Computed values

At the GGA-PBEsol level, Li4YbAs2 (R-3m) shows a formation enthalpy of -0.84 eV/atom.